Relaxed structures from a DFT study of interstitial H in amorphous In-Ga-Sn-Zn oxide (In:Ga:Sn:Zn = 2:1:1:2)

They can include metastable forms and reference structures, such as a clean host or a free molecule. Learned potentials proposed many of the starting structures, and made any amorphous part.

A periodic cell (Ga10HIn20O85Sn10Zn20, charge +1), relaxed in r2SCAN:
146
Lattice="12.1197 0 0 0 12.1197 0 0 0 12.1197" pbc="T T T"
In 7.672 11.121 0.083
Zn 2.168 0.025 0.198
In 1.397 2.983 0.181
O 6.927 7.154 0.222
Ga 8.841 7.262 0.161
Zn 0.188 6.798 0.449
O 9.026 9.25 0.405
O 4.633 5.404 0.484
Zn 5.587 8.414 0.617
O 6.975 0.985 0.705
O 11.501 3.041 0.711
O 4.439 11.771 0.699
Zn 5.017 1.57 0.798
O 2.128 6.976 1.15
Zn 8.311 2.98 1.427
O 2.218 10.405 1.505
O 6.866 4.451 1.594
O 11.8 8.28 1.728
O 9.543 1.375 1.832
Ga 0.368 10.021 1.772
O 9.275 6.795 1.885
O 10.952 11.095 1.932
Ga 4.963 4.365 1.979
Zn 2.691 8.552 1.978
O 2.034 3.788 2.054
Ga 11.072 4.046 2.136
Ga 9.412 10.004 2.124
O 7.778 10.809 2.14
O 4.711 8.868 2.259
Zn 4.134 10.822 2.306
O 4.749 2.618 2.401
O 11.929 5.659 2.362
Zn 7.876 0.555 2.594
O 9.331 4.137 2.721
Zn 1.961 5.711 2.658
O 1.185 0.957 2.779
Zn 7.884 5.715 2.771
Sn 10.837 7.242 3.143
In 11.035 0.802 3.165
O 4.189 5.563 3.176
Sn 1.421 2.768 3.623
O 9.761 9.023 3.621
O 11.533 2.972 3.687
O 6.792 7.076 3.83
O 2.714 7.837 3.842
O 0.701 10.097 3.763
Zn 4.992 1.403 3.89
Sn 4.8 7.605 3.885
O 4.022 11.847 3.923
O 7.022 1.259 4.175
O 9.336 11.881 4.291
In 1.811 11.817 4.463
O 1.804 4.494 4.638
O 9.619 6.437 4.61
In 9.741 4.281 4.807
O 7.517 4.571 4.805
O 12.057 7.513 4.763
Zn 8.331 8.059 4.769
O 11.854 0.255 5.06
In 3.871 4.568 5.059
In 10.689 10.452 5.134
Sn 1.473 8.789 5.214
O 4.77 2.739 5.322
O 2.11 1.757 5.378
Zn 6.729 2.949 5.39
O 4.942 8.961 5.386
O 4.809 6.345 5.562
Zn 4.704 10.856 5.585
Sn 8.088 0.354 5.743
Ga 6.662 5.99 5.66
O 2.579 10.468 5.921
H 1.404 1.775 6.054
O 9.601 2.733 6.189
O 11.308 5.006 6.207
O 9.489 9.028 6.227
O 6.912 10.934 6.319
O 0.007 9.689 6.373
Zn 11.065 1.353 6.462
In 10.78 7.219 6.451
O 7.443 7.399 6.511
In 1.151 4.43 6.704
O 2.14 7.529 6.651
Zn 4.089 7.879 6.723
O 6.972 1.619 6.833
O 4.45 0.087 7.048
O 9.668 0.036 7.068
Zn 3.983 2.062 7.092
O 3.236 4.285 7.068
O 6.324 4.995 7.295
O 0.121 2.614 7.515
In 7.863 9.322 7.488
In 10.352 3.976 7.824
O 9.682 6.214 7.971
In 2.821 11.27 8.11
Ga 12.113 9.984 8.181
O 0.678 11.81 8.164
Zn 7.092 2.876 8.34
O 11.76 7.944 8.282
In 6.198 12.063 8.276
O 1.025 5.602 8.398
O 4.17 7.089 8.444
Ga 1.5 7.469 8.42
O 5.119 3.012 8.516
Sn 4.588 5.056 8.47
In 7.686 6.141 8.495
O 2.72 1.33 8.728
O 1.76 9.448 8.737
O 8.502 4.04 8.943
O 7.805 10.83 8.941
O 4.797 10.226 9.032
Sn 9.4 12.073 9.132
O 7.414 8.11 9.152
O 10.601 10.338 9.203
O 7.836 1.268 9.325
Sn 0.682 1.365 9.28
Zn 10.731 6.798 9.507
O 10.755 1.42 9.615
In 5.446 8.229 9.735
O 10.986 4.659 9.824
O 6.003 5.849 9.876
O 3.397 4.665 10.047
Ga 0.777 4.781 9.99
O 5.352 0.685 10.166
In 3.952 2.498 10.195
O 1.259 3.046 10.155
O 1.593 7.298 10.324
Ga 9.395 4.117 10.609
O 2.736 11.175 10.649
In 2.023 9.237 10.891
Sn 4.693 11.111 10.924
Zn 7.173 1.845 11.027
In 10.584 9.658 11.174
O 5.887 3.256 11.333
O 10.535 7.451 11.283
O 4.033 8.244 11.347
O 9.466 11.692 11.252
O 8.501 5.517 11.36
O 0.559 0.885 11.512
In 3.042 6.199 11.502
O 6.18 9.898 11.494
O 8.965 2.724 11.671
Sn 6.468 5.192 11.738
O 1.065 5.144 11.758
O 0.342 9.935 11.89
In 10.597 1.291 11.951
O 3.183 1.89 12.036

A periodic cell (Ga10HIn20O85Sn10Zn20, charge +1), relaxed in HSE06:
146
Lattice="12.1197 0 0 0 12.1197 0 0 0 12.1197" pbc="T T T"
In 7.691 11.112 0.1
Zn 2.194 0.046 0.159
In 1.391 2.988 0.169
O 6.932 7.154 0.212
Ga 8.838 7.271 0.157
O 9.038 9.27 0.418
O 4.645 5.395 0.476
Zn 0.239 6.766 0.511
Zn 5.583 8.408 0.612
O 6.968 0.948 0.693
O 11.507 3.036 0.72
O 4.374 11.793 0.687
Zn 5.016 1.577 0.784
O 2.171 6.937 1.156
Zn 8.357 3.017 1.419
O 2.215 10.351 1.482
O 6.878 4.463 1.59
O 11.831 8.263 1.738
O 9.552 1.377 1.836
Ga 0.373 10.014 1.765
O 9.29 6.818 1.882
Ga 4.986 4.367 1.977
Zn 2.688 8.52 2.003
O 10.963 11.085 1.951
O 2.001 3.749 2.066
Ga 11.096 4.04 2.149
Ga 9.42 10.007 2.135
O 7.793 10.811 2.15
O 4.709 8.854 2.266
Zn 4.095 10.817 2.294
O 4.773 2.62 2.391
O 11.934 5.66 2.376
Zn 7.88 0.558 2.589
O 9.356 4.156 2.728
Zn 2.011 5.665 2.653
O 1.168 0.948 2.809
Zn 7.895 5.734 2.756
Sn 10.847 7.246 3.145
In 11.032 0.791 3.165
O 4.181 5.541 3.178
Sn 1.401 2.75 3.64
O 9.775 9.021 3.623
O 11.529 2.964 3.695
O 6.778 7.072 3.821
O 0.725 10.094 3.764
Zn 4.983 1.401 3.883
Sn 4.8 7.612 3.891
O 2.723 7.841 3.871
O 4.002 11.844 3.918
O 7.02 1.237 4.183
O 9.331 11.87 4.312
In 1.788 11.815 4.482
O 9.632 6.44 4.6
O 1.814 4.454 4.658
In 9.738 4.303 4.808
O 7.52 4.569 4.812
O 12.044 7.541 4.769
Zn 8.334 8.054 4.76
O 11.829 0.254 5.06
In 3.872 4.557 5.067
In 10.681 10.449 5.138
Sn 1.467 8.799 5.22
O 4.773 2.739 5.322
O 2.089 1.743 5.377
Zn 6.74 2.93 5.381
O 4.932 8.953 5.387
O 4.809 6.335 5.539
Ga 6.66 5.989 5.648
Zn 4.657 10.846 5.584
Sn 8.064 0.316 5.743
O 2.564 10.474 5.929
H 1.404 1.78 6.068
O 9.609 2.791 6.202
O 11.321 5.031 6.212
O 9.489 9.031 6.229
O 6.905 10.913 6.325
In 10.775 7.227 6.447
O 0.005 9.713 6.371
Zn 11.036 1.379 6.45
O 7.444 7.401 6.485
In 1.154 4.432 6.718
O 2.125 7.555 6.663
Zn 4.072 7.851 6.71
O 6.981 1.597 6.831
O 4.448 0.067 7.081
O 9.643 0.064 7.071
Zn 4.011 2.051 7.1
O 3.24 4.305 7.071
O 6.313 5.013 7.289
O 0.122 2.624 7.509
In 7.858 9.314 7.476
In 10.348 4.019 7.813
O 9.655 6.225 7.951
In 2.817 11.282 8.144
Ga 12.114 10.005 8.178
O 0.7 11.822 8.184
Zn 7.109 2.852 8.342
O 11.748 7.949 8.268
In 6.202 12.041 8.287
O 1.027 5.607 8.403
O 4.196 7.072 8.433
Ga 1.477 7.479 8.424
O 5.13 3.017 8.513
Sn 4.596 5.051 8.47
In 7.665 6.145 8.474
O 2.717 1.348 8.747
O 1.744 9.458 8.747
O 8.502 4.046 8.933
O 7.821 10.825 8.916
O 7.37 8.106 9.115
O 4.807 10.224 9.058
Sn 9.399 12.073 9.128
O 10.611 10.357 9.206
O 7.834 1.252 9.336
Sn 0.68 1.384 9.27
Zn 10.699 6.82 9.488
O 10.765 1.397 9.614
In 5.424 8.23 9.719
O 10.966 4.682 9.811
O 6.018 5.829 9.872
O 3.419 4.658 10.045
Ga 0.749 4.792 9.988
O 5.347 0.676 10.159
In 3.975 2.504 10.189
O 1.215 3.06 10.157
O 1.617 7.305 10.32
Ga 9.381 4.123 10.596
O 2.752 11.156 10.636
In 2.015 9.239 10.894
Sn 4.7 11.117 10.932
Zn 7.191 1.838 11.045
O 10.466 7.492 11.24
In 10.576 9.666 11.167
O 9.464 11.699 11.249
O 5.908 3.256 11.338
O 4.042 8.235 11.335
O 8.498 5.496 11.389
O 0.564 0.895 11.507
In 3.059 6.193 11.486
O 6.173 9.928 11.529
O 8.987 2.724 11.666
O 1.069 5.15 11.747
Sn 6.473 5.193 11.733
In 10.607 1.295 11.937
O 0.328 9.915 11.884
O 3.181 1.927 12.012

A periodic cell (Ga10HIn20O85Sn10Zn20, charge +1), relaxed in r2SCAN:
146
Lattice="12.1197 0 0 0 12.1197 0 0 0 12.1197" pbc="T T T"
In 10.6 1.25 0.028
In 7.628 11.175 0.095
In 1.47 3.038 0.23
O 6.895 7.178 0.182
Ga 8.816 7.246 0.153
O 4.586 5.354 0.426
Zn 0.151 6.747 0.423
O 8.989 9.244 0.383
Zn 2.235 0.026 0.641
Zn 5.573 8.455 0.565
O 11.567 3.008 0.724
O 4.375 11.791 0.747
O 6.985 1.055 0.759
Zn 5.028 1.556 0.881
O 2.077 6.917 1.129
Zn 8.259 2.954 1.45
O 6.838 4.475 1.552
O 2.225 10.353 1.629
O 11.762 8.274 1.72
Ga 0.359 10.004 1.825
O 9.564 1.38 1.924
O 9.221 6.801 1.883
Zn 2.685 8.49 1.931
O 10.947 11.111 1.925
Ga 4.94 4.394 1.977
O 2.075 3.803 2.088
Ga 9.415 10.005 2.088
O 7.791 10.836 2.14
Ga 11.105 3.993 2.153
O 4.701 8.853 2.223
O 11.896 5.653 2.321
O 4.749 2.649 2.426
Zn 4.234 10.771 2.361
O 1.253 0.905 2.694
O 9.343 4.125 2.667
Zn 1.902 5.711 2.711
Zn 7.96 0.518 2.761
Zn 7.817 5.732 2.772
Sn 10.804 7.232 3.125
O 4.195 5.61 3.163
In 11.1 0.813 3.255
O 9.741 9.041 3.597
Sn 1.524 2.72 3.655
O 11.607 2.934 3.676
O 6.762 7.163 3.802
O 2.701 7.863 3.833
O 0.646 10.118 3.79
Sn 4.781 7.64 3.88
O 4.2 11.857 3.919
Zn 5.077 1.481 3.953
O 7.118 1.361 4.256
O 9.41 11.954 4.367
In 1.925 11.891 4.487
O 1.759 4.558 4.618
O 9.581 6.469 4.583
In 9.659 4.295 4.73
O 7.45 4.695 4.691
Zn 8.316 8.098 4.735
O 12.019 7.533 4.754
In 3.822 4.606 5.047
O 11.968 0.204 5.102
In 10.729 10.426 5.08
O 2.282 1.788 5.247
Sn 1.442 8.804 5.195
O 4.899 2.877 5.313
O 4.976 9.009 5.388
Zn 6.84 3.053 5.485
Zn 5.038 10.936 5.507
Ga 6.62 6.054 5.634
O 4.764 6.391 5.561
Sn 8.322 0.655 5.865
O 2.59 10.444 5.873
O 9.172 2.763 6.051
O 11.196 4.975 6.121
O 9.509 9.047 6.222
O 7.048 11.084 6.291
In 10.736 7.197 6.433
O 0.013 9.717 6.398
O 7.445 7.438 6.48
O 2.122 7.563 6.637
In 1.04 4.257 6.653
Zn 4.056 7.93 6.697
Zn 11.719 0.938 6.853
Zn 3.962 2.083 6.919
O 4.482 0.111 6.957
O 6.92 1.626 6.95
O 3.17 4.231 7.039
O 9.828 0.157 7.208
O 6.292 5.046 7.268
In 7.837 9.379 7.418
O 11.935 2.718 7.581
In 10.182 3.962 7.693
In 2.882 11.175 7.905
O 9.645 6.22 7.975
Ga 12.109 9.894 8.202
O 0.67 11.845 8.205
In 6.204 12.111 8.234
O 11.778 7.891 8.273
Zn 7.037 2.89 8.427
Sn 4.526 5.049 8.415
O 0.998 5.497 8.355
O 4.06 7.088 8.419
Ga 1.519 7.368 8.4
O 5.073 3.014 8.455
In 7.638 6.195 8.484
O 1.769 9.479 8.742
O 2.886 1.096 8.906
O 8.447 4.067 8.947
O 7.777 10.85 8.938
O 7.3 8.174 9.078
O 4.67 10.272 9.052
H 11.128 1.995 9.179
Sn 9.402 12.012 9.191
O 10.639 10.317 9.265
O 8.005 1.334 9.384
Zn 10.783 6.703 9.504
In 5.351 8.243 9.698
O 11.002 1.229 9.777
O 10.957 4.584 9.782
O 5.928 5.898 9.844
Sn 1.126 0.838 9.859
Ga 0.752 4.547 9.893
O 3.346 4.615 10
O 5.474 0.687 10.193
In 4.075 2.517 10.217
O 1.206 2.812 10.21
O 1.589 7.301 10.29
Ga 9.372 4.123 10.607
O 2.588 11.273 10.817
In 2.015 9.242 10.876
Sn 4.589 11.203 10.916
Zn 7.248 1.844 11.067
O 5.981 3.299 11.197
In 10.602 9.592 11.222
O 8.469 5.543 11.309
O 10.54 7.4 11.285
O 3.989 8.264 11.34
O 9.48 11.703 11.295
In 2.987 6.162 11.458
O 6.097 10 11.502
O 1.05 5.085 11.643
O 9.033 2.734 11.712
Sn 6.438 5.225 11.7
O 0.594 0.721 11.821
O 0.352 9.887 11.924
O 3.239 1.927 12.038

A periodic cell (Ga10HIn20O85Sn10Zn20, charge +1), relaxed in HSE06:
146
Lattice="12.1197 0 0 0 12.1197 0 0 0 12.1197" pbc="T T T"
In 10.601 1.253 0.036
In 7.642 11.149 0.11
In 1.48 3.064 0.221
O 6.906 7.171 0.176
Ga 8.818 7.252 0.163
O 4.606 5.361 0.43
O 9.008 9.265 0.396
Zn 0.185 6.75 0.466
Zn 2.239 0.007 0.559
Zn 5.568 8.433 0.565
O 4.389 11.802 0.744
O 7 1.005 0.758
O 11.601 2.984 0.759
Zn 5.035 1.563 0.867
O 2.113 6.917 1.111
Zn 8.335 3.039 1.452
O 6.858 4.493 1.554
O 2.214 10.363 1.631
O 11.796 8.274 1.745
Ga 0.361 10.015 1.825
O 9.583 1.4 1.936
O 9.234 6.825 1.894
Zn 2.675 8.496 1.941
O 10.956 11.116 1.935
Ga 4.966 4.397 1.978
O 2.055 3.794 2.095
Ga 9.424 10.02 2.103
Ga 11.16 3.994 2.181
O 4.685 8.845 2.223
O 7.804 10.839 2.151
O 11.918 5.669 2.34
O 4.773 2.652 2.418
Zn 4.222 10.779 2.35
Zn 7.944 0.55 2.7
O 1.207 0.912 2.714
O 9.403 4.16 2.683
Zn 1.958 5.707 2.706
Zn 7.806 5.776 2.774
Sn 10.818 7.245 3.131
O 4.184 5.593 3.161
In 11.101 0.822 3.268
O 9.76 9.045 3.595
Sn 1.522 2.712 3.656
O 11.621 2.94 3.707
O 6.738 7.21 3.784
O 2.688 7.861 3.841
O 0.657 10.127 3.804
Sn 4.762 7.636 3.876
O 4.184 11.859 3.916
Zn 5.073 1.488 3.962
O 7.131 1.308 4.267
O 9.419 11.91 4.381
In 1.911 11.904 4.485
O 1.794 4.524 4.643
O 7.425 4.739 4.615
O 9.593 6.506 4.587
In 9.66 4.372 4.737
Zn 8.305 8.115 4.723
O 12.012 7.576 4.763
O 11.96 0.214 5.102
In 3.851 4.567 5.052
In 10.758 10.405 5.058
O 2.347 1.78 5.192
Sn 1.45 8.82 5.206
O 5 2.894 5.32
O 4.917 8.979 5.383
Zn 6.977 3.036 5.472
O 4.758 6.368 5.531
Zn 4.908 10.897 5.518
Ga 6.609 6.05 5.615
Sn 8.211 0.447 5.838
O 2.579 10.471 5.888
O 9.062 2.975 6.112
O 11.229 5.034 6.128
O 9.508 9.056 6.223
O 6.986 10.966 6.265
In 10.736 7.221 6.432
O 0.014 9.728 6.404
O 7.434 7.432 6.458
In 1.049 4.268 6.655
O 2.108 7.588 6.656
Zn 4.048 7.871 6.694
Zn 11.651 0.956 6.838
Zn 4.061 2.095 6.903
O 4.456 0.105 6.993
O 6.942 1.511 6.962
O 3.198 4.201 7.045
O 9.76 0.188 7.195
O 6.289 5.043 7.25
In 7.836 9.335 7.421
O 11.902 2.747 7.549
In 10.17 4.031 7.676
In 2.85 11.198 7.944
O 9.616 6.246 7.963
Ga 12.094 9.919 8.203
O 0.639 11.877 8.195
O 11.76 7.902 8.276
In 6.163 12.057 8.26
Zn 7.099 2.825 8.399
Sn 4.552 5.012 8.422
O 1.022 5.491 8.354
O 4.115 7.041 8.411
Ga 1.48 7.367 8.394
O 5.115 2.989 8.473
In 7.615 6.175 8.462
O 1.741 9.511 8.751
O 7.779 10.847 8.888
O 2.85 1.072 8.979
O 8.445 4.072 8.957
H 11.061 2.015 9.123
O 7.275 8.148 9.06
O 4.683 10.265 9.058
Sn 9.379 12.02 9.183
O 10.631 10.342 9.27
O 8 1.324 9.431
Zn 10.731 6.737 9.503
O 10.963 1.258 9.73
In 5.341 8.232 9.68
Sn 1.048 0.902 9.818
O 10.939 4.634 9.777
O 5.959 5.843 9.844
Ga 0.718 4.578 9.897
O 3.387 4.585 10.01
O 5.46 0.661 10.193
In 4.093 2.489 10.223
O 1.147 2.844 10.215
O 1.629 7.295 10.264
Ga 9.368 4.132 10.6
O 2.636 11.199 10.846
In 2.015 9.222 10.867
Sn 4.609 11.178 10.934
Zn 7.266 1.853 11.108
In 10.601 9.614 11.224
O 5.963 3.271 11.271
O 10.501 7.436 11.274
O 4.01 8.234 11.318
O 9.475 11.715 11.289
O 8.475 5.519 11.359
In 3.011 6.152 11.441
O 6.11 9.995 11.516
O 1.059 5.101 11.639
O 9.066 2.746 11.723
Sn 6.447 5.215 11.704
O 0.555 0.678 11.755
O 0.352 9.842 11.923
O 3.205 1.922 12.027

A periodic cell (Ga10HIn20O85Sn10Zn20, charge +1), relaxed in r2SCAN:
146
Lattice="12.1197 0 0 0 12.1197 0 0 0 12.1197" pbc="T T T"
Zn 2.272 0.072 0.184
In 1.416 2.973 0.193
Ga 8.893 7.176 0.192
In 7.668 11.105 0.222
O 4.647 5.158 0.339
O 6.948 7.062 0.325
Zn 0.197 6.762 0.358
O 9.036 9.139 0.457
Zn 5.595 8.363 0.603
O 4.312 11.747 0.665
O 6.909 0.957 0.797
O 11.558 2.931 0.824
Zn 4.951 1.474 0.901
O 2.14 6.866 1.219
O 2.263 10.123 1.222
Zn 8.351 2.906 1.518
O 6.911 4.38 1.495
Ga 0.403 9.949 1.719
O 11.842 8.182 1.785
O 9.579 1.297 1.885
Ga 5.021 4.319 1.943
O 2.122 3.68 2.045
O 9.287 6.741 1.951
O 11.013 11.018 2.028
Zn 2.639 8.434 2.136
Ga 9.509 9.895 2.139
Ga 11.115 3.902 2.275
O 4.715 8.837 2.255
Zn 4.131 10.75 2.276
O 7.892 10.752 2.25
O 4.772 2.596 2.447
O 11.909 5.557 2.399
Zn 1.865 5.566 2.619
O 1.267 0.843 2.721
Zn 7.758 5.752 2.663
Zn 8.01 0.46 2.849
O 9.353 4.076 2.79
O 4.434 5.597 3.135
In 11.166 0.758 3.189
Sn 10.881 7.131 3.203
O 1.06 10.003 3.618
Sn 1.605 2.646 3.654
O 9.877 8.978 3.696
O 11.697 2.845 3.761
O 6.855 7.16 3.827
Sn 4.858 7.655 3.897
O 4.195 11.797 3.89
Zn 5.147 1.449 3.986
O 2.787 7.777 3.981
O 7.101 1.386 4.274
O 1.886 4.623 4.448
O 9.381 12.086 4.384
In 1.989 11.81 4.488
O 9.665 6.449 4.748
In 9.414 4.321 4.85
O 7.31 4.625 4.774
Zn 8.339 8.084 4.751
O 0.047 7.264 4.908
O 11.968 0.007 5.034
In 3.944 4.604 4.958
Sn 1.448 8.803 5.206
O 2.268 1.689 5.265
In 10.495 10.558 5.257
O 4.758 2.785 5.386
O 5.029 9.033 5.413
H 11.75 3.722 5.528
Zn 5.06 10.963 5.539
O 4.805 6.434 5.566
Ga 6.63 6.087 5.675
Sn 8.264 0.805 5.886
Zn 6.554 3.242 5.946
O 11.462 4.527 6.002
O 2.504 10.385 6.009
O 9.361 2.711 6.121
O 9.324 9.13 6.25
In 1.29 5.491 6.307
O 11.951 9.519 6.348
O 7.006 11.178 6.314
In 10.678 7.503 6.542
O 7.485 7.402 6.565
Zn 11.628 0.872 6.688
O 2.043 7.515 6.713
Zn 4.066 7.989 6.705
Zn 3.636 1.943 6.874
O 3.138 4.645 6.919
O 4.426 0.053 7.006
O 6.949 1.762 7.091
O 9.745 0.073 7.151
O 6.308 4.992 7.28
In 7.686 9.42 7.49
O 12.028 2.393 7.741
In 10.404 3.72 7.824
O 9.831 6.041 7.805
In 2.832 11.182 8.075
O 0.53 11.768 8.086
In 6.186 0.065 8.238
Ga 12.052 9.955 8.203
O 4.85 3.07 8.393
Sn 4.485 5.126 8.389
O 0.884 5.723 8.371
O 4.087 7.178 8.411
O 11.696 7.99 8.41
In 7.787 6.117 8.47
O 2.608 1.18 8.64
Ga 1.479 7.557 8.591
Zn 6.886 2.947 8.808
O 1.702 9.47 8.797
O 8.543 4.03 8.933
O 4.815 10.161 9.022
O 7.705 10.872 8.975
O 7.46 8.096 9.142
O 10.507 10.306 9.189
Sn 9.351 12.044 9.214
Sn 0.623 1.278 9.364
O 7.871 1.278 9.472
Zn 10.852 6.552 9.497
In 5.457 8.171 9.714
O 10.74 1.29 9.845
O 11.077 4.527 9.821
O 5.946 5.933 9.808
Ga 1.022 4.693 9.87
O 3.204 4.796 9.929
In 3.782 2.427 10.041
O 5.281 0.712 10.108
O 1.413 2.943 10.145
O 1.566 7.38 10.479
Ga 9.449 4.071 10.608
O 2.757 11.182 10.595
O 6.224 3.362 10.813
Sn 4.722 11.104 10.867
In 2.034 9.302 11.101
In 10.5 9.541 11.113
Zn 7.277 1.789 11.212
O 8.54 5.55 11.247
O 10.575 7.35 11.274
O 9.429 11.599 11.34
O 4.091 8.169 11.366
O 0.634 0.855 11.554
Sn 6.516 5.179 11.631
In 3.064 6.193 11.55
O 6.174 9.925 11.577
O 1.085 5.089 11.692
O 9.04 2.742 11.767
O 0.204 9.922 11.879
In 10.614 1.212 12.041
O 3.291 1.977 11.993

A periodic cell (Ga10HIn20O85Sn10Zn20, charge +1), relaxed in HSE06:
146
Lattice="12.1197 0 0 0 12.1197 0 0 0 12.1197" pbc="T T T"
Zn 2.276 0.086 0.13
In 1.432 2.982 0.188
Ga 8.963 7.186 0.158
In 7.68 11.1 0.218
O 4.666 5.162 0.347
Zn 0.224 6.752 0.383
O 9.062 9.134 0.433
O 6.987 7.024 0.479
Zn 5.603 8.36 0.597
O 4.28 11.747 0.647
O 6.9 0.91 0.775
Zn 4.951 1.464 0.877
O 11.609 2.892 0.873
O 2.163 6.828 1.212
O 2.267 10.078 1.223
Zn 8.423 2.986 1.538
O 6.932 4.411 1.495
Ga 0.415 9.936 1.733
O 11.862 8.168 1.8
O 9.599 1.294 1.882
Ga 5.045 4.317 1.949
O 9.343 6.736 1.912
O 2.126 3.645 2.062
Zn 2.645 8.396 2.13
Ga 9.528 9.883 2.122
O 11.028 11.001 2.051
O 7.921 10.739 2.231
Ga 11.18 3.886 2.315
O 4.71 8.824 2.261
Zn 4.103 10.745 2.265
O 4.809 2.59 2.423
O 11.94 5.554 2.421
Zn 7.597 6.047 2.414
Zn 1.893 5.536 2.632
Zn 8.037 0.444 2.845
O 1.265 0.829 2.75
O 9.431 4.062 2.797
O 4.437 5.582 3.143
In 11.177 0.76 3.195
Sn 10.89 7.115 3.205
O 1.069 9.996 3.626
Sn 1.618 2.622 3.67
O 9.872 8.961 3.678
O 11.736 2.831 3.798
O 6.823 7.195 3.815
Sn 4.833 7.669 3.909
O 4.187 11.791 3.888
Zn 5.165 1.457 3.979
O 2.775 7.772 3.988
O 7.108 1.341 4.274
O 9.391 12.085 4.405
O 1.912 4.593 4.473
In 1.98 11.792 4.496
O 9.659 6.447 4.736
In 9.294 4.352 4.808
Zn 8.342 8.074 4.752
O 7.227 4.602 4.852
O 0.016 7.299 4.896
In 3.96 4.597 4.966
O 11.958 12.114 5.033
Sn 1.433 8.797 5.208
In 10.507 10.53 5.206
O 2.273 1.659 5.264
O 4.75 2.777 5.396
O 4.997 9.025 5.418
H 11.708 3.791 5.459
Zn 5.053 10.957 5.535
O 4.791 6.435 5.554
Ga 6.606 6.1 5.689
Sn 8.255 0.806 5.886
O 11.479 4.562 6.014
O 2.482 10.374 6.017
O 9.332 2.757 6.094
Zn 6.507 3.256 6.065
O 9.337 9.136 6.244
In 1.311 5.445 6.339
O 11.946 9.532 6.338
O 7 11.173 6.321
O 7.481 7.421 6.535
In 10.673 7.496 6.525
Zn 11.596 0.852 6.692
O 2.015 7.495 6.702
Zn 4.027 7.963 6.696
Zn 3.616 1.902 6.847
O 3.164 4.645 6.931
O 4.415 0.026 7.028
O 6.961 1.737 7.123
O 9.713 0.116 7.176
O 6.279 5.042 7.326
In 7.703 9.432 7.479
O 11.983 2.385 7.747
In 10.387 3.737 7.776
O 9.801 6.071 7.803
In 2.813 11.175 8.082
O 0.514 11.773 8.099
In 6.182 0.049 8.24
Ga 12.04 9.958 8.187
O 4.866 3.081 8.428
Sn 4.479 5.122 8.419
O 0.9 5.723 8.384
O 4.077 7.158 8.406
O 11.696 7.988 8.38
In 7.772 6.131 8.473
O 2.576 1.174 8.627
Ga 1.468 7.561 8.587
O 1.685 9.472 8.789
Zn 6.895 2.923 8.871
O 8.545 4.037 8.913
O 4.809 10.149 9.039
O 7.711 10.876 8.961
O 7.412 8.101 9.103
O 10.505 10.313 9.191
Sn 9.343 12.049 9.223
Sn 0.592 1.286 9.355
O 7.867 1.262 9.524
Zn 10.851 6.564 9.473
In 5.421 8.171 9.683
O 11.068 4.541 9.794
O 5.938 5.956 9.848
O 10.729 1.277 9.861
Ga 0.999 4.689 9.876
O 3.207 4.783 9.943
In 3.74 2.392 10.003
O 5.244 0.695 10.077
O 1.395 2.941 10.135
O 1.596 7.387 10.474
Ga 9.44 4.104 10.578
O 2.769 11.149 10.587
O 6.299 3.378 10.842
Sn 4.729 11.1 10.866
In 2.032 9.296 11.11
In 10.524 9.57 11.11
O 8.53 5.603 11.199
O 10.606 7.373 11.248
Zn 7.35 1.819 11.27
O 9.435 11.603 11.348
O 4.117 8.143 11.366
O 0.632 0.854 11.521
In 3.078 6.183 11.543
Sn 6.523 5.188 11.637
O 6.173 9.937 11.597
O 1.084 5.082 11.688
O 9.094 2.801 11.784
O 0.215 9.917 11.891
In 10.627 1.228 12.041
O 3.288 1.988 11.962
